Computed values

orthorhombic BaSrMgTe3 (Pnma, orthorhombic) by r2SCAN+rVV10 shifted to the HSE06 gap → refractive index along the a axis at 589 nm 2.63, n (E ∥ b, λ = 589 nm) 2.62, refractive index n_c at 589 nm 2.63
tetragonal Pb2SnCl6 (P42/mnm, tetragonal) by r2SCAN+rVV10 shifted to the HSE06 gap → ordinary refractive index at 589 nm 2.14, refractive index n_c at 589 nm 2.13
orthorhombic CsSr2NpO5 (Immm, orthorhombic) by r2SCAN shifted to the HSE06 gap → refractive index along the a axis at 589 nm 1.86, n (E ∥ b, λ = 589 nm) 1.88, refractive index n_c at 589 nm 1.95
Tb(SO4)F·H2O (P21/c) by r2SCAN shifted to the HSE06 gap → refractive index at 589 nm for light polarized at 44° to a 1.62, refractive index (589 nm, 27° from c) 1.65, n (E ∥ b, λ = 589 nm) 1.66
trigonal KZnInF6 (P-31c, trigonal) by r2SCAN shifted to the HSE06 gap → ordinary refractive index at 589 nm 1.42, refractive index n_c at 589 nm 1.40
trigonal PdCrPaO6 (P-31c, trigonal) by r2SCAN shifted to the HSE06 gap → ordinary refractive index at 589 nm 3.18, refractive index n_c at 589 nm 2.98
orthorhombic Ba4P3 (Pbam, orthorhombic) by r2SCAN+rVV10 shifted to the HSE06 gap → refractive index along the a axis at 589 nm 3.44, n (E ∥ b, λ = 589 nm) 3.37, refractive index n_c at 589 nm 3.61
monoclinic AgRuF5 (C2/c, monoclinic) by r2SCAN shifted to the HSE06 gap → n (E ∥ b, λ = 589 nm) 1.89, refractive index at 589 nm for light polarized at 17° to a 1.96, refractive index (589 nm, 20° from c) 2.12
monoclinic Bi2ScCrO6 (P21/c, monoclinic) by r2SCAN+U shifted to the HSE06 gap → n (E ∥ b, λ = 589 nm) 2.53, refractive index at 589 nm for light polarized nearly perpendicular to the ab plane 2.55, refractive index at 589 nm for light polarized at 8° to a 2.57
K2Ge2Se5 (P21/m) by r2SCAN+rVV10 shifted to the HSE06 gap → refractive index at 589 nm for light polarized at 45° to a 2.34, n (E ∥ b, λ = 589 nm) 2.35, refractive index (589 nm, 44° from c) 2.39
monoclinic Sr6Co5O15 (C2, monoclinic) by r2SCAN+U shifted to the HSE06 gap → refractive index (589 nm, 39° from c) 2.28, n (E ∥ b, λ = 589 nm) 2.29, refractive index at 589 nm for light polarized at 36° to a 2.66
triclinic PbCu2TeO6 (P1, triclinic) by r2SCAN shifted to the HSE06 gap → 589 nm refractive index along an indicatrix axis inclined at 22° to b 2.20, refractive index (589 nm, 27° from c) 2.31, refractive index at 589 nm for light polarized at 43° to a 2.52
tetragonal AgAlSiS4 (I-4, tetragonal) by r2SCAN shifted to the HSE06 gap → ordinary refractive index at 589 nm 2.32, refractive index n_c at 589 nm 2.27
triclinic C14H14FNO2 (P-1, triclinic) by r2SCAN+rVV10 shifted to the HSE06 gap → refractive index (589 nm, 25° from c) 1.63, refractive index at 589 nm for light polarized at 44° to a 1.78, 589 nm refractive index along an indicatrix axis inclined at 39° to b 1.81
LaGd3S6 (P21/m) by r2SCAN shifted to the HSE06 gap → refractive index at 589 nm for light polarized at 8° to a 2.67, n (E ∥ b, λ = 589 nm) 2.70, refractive index at 589 nm for light polarized nearly perpendicular to the ab plane 2.70
orthorhombic C8H20Cl4O6Tc (Fdd2, orthorhombic) by r2SCAN+rVV10 shifted to the HSE06 gap → refractive index along the a axis at 589 nm 1.77, n (E ∥ b, λ = 589 nm) 1.74, refractive index n_c at 589 nm 1.69
monoclinic TlPuCl5 (C2/c, monoclinic) by r2SCAN+rVV10 shifted to the HSE06 gap → refractive index at 589 nm for light polarized at 25° to a 1.99, refractive index (589 nm, 50° from c) 2.09, n (E ∥ b, λ = 589 nm) 2.11
Rb2MoF7 (Pmn21) by r2SCAN+U shifted to the HSE06 gap → refractive index along the a axis at 589 nm 1.56, n (E ∥ b, λ = 589 nm) 1.56, refractive index n_c at 589 nm 1.53
tetragonal Na2HgO2 (I4/mmm, tetragonal) by r2SCAN shifted to the HSE06 gap → ordinary refractive index at 589 nm 1.85, refractive index n_c at 589 nm 2.31
triclinic TlC4O2F2 (P-1, triclinic) by r2SCAN shifted to the HSE06 gap → refractive index at 589 nm for light polarized almost perpendicular to the bc plane 1.73, 589 nm refractive index along an indicatrix axis inclined at 14° to b 1.98, refractive index (589 nm, 29° from c) 2.03
tetragonal Li2GaH5 (I41/amd, tetragonal) by r2SCAN shifted to the HSE06 gap → ordinary refractive index at 589 nm 1.84, refractive index n_c at 589 nm 1.87
monoclinic Hf(AsO4)F (C2/m, monoclinic) by r2SCAN shifted to the HSE06 gap → n (E ∥ b, λ = 589 nm) 1.77, refractive index at 589 nm for light polarized at 11° to a 1.81, refractive index (589 nm, 28° from c) 1.83
monoclinic Cs2Rh2NpS6 (C2/m, monoclinic) by r2SCAN+rVV10 shifted to the HSE06 gap → refractive index at 589 nm normal to the ab plane 2.59, n (E ∥ b, λ = 589 nm) 3.17, refractive index along the a axis at 589 nm 3.18
orthorhombic LiSnBr3 (Cmc21, orthorhombic) by r2SCAN+rVV10 shifted to the HSE06 gap → refractive index along the a axis at 589 nm 2.19, n (E ∥ b, λ = 589 nm) 2.15, refractive index n_c at 589 nm 2.11